crystal, system, functional, surface energy [J/m2]
L12-ordered Fe3Pt, "(311) slab, 5.5 Å thin film", r2SCAN, 2.26